Calculated properties

Q: What does r²SCAN+rVV10 give for wurtzite ZnO doped with Al (4.17% of cation sites), charge-compensated by cation vacancies (2.08% of cation sites) (σ = 0, single SQS configuration, Zn45Al2O48)?
A: The mean Born effective charge of Zn (perpendicular to c) is 2.07 e, the mean Born effective charge of Zn (along c) is 2.13 e, the mean Born effective charge of Al (perpendicular to c) is 2.61 e, the mean Born effective charge of Al (along c) is 2.76 e, the mean Born effective charge of O (perpendicular to c) is -2.05 e and the mean Born effective charge of O (along c) is -2.11 e.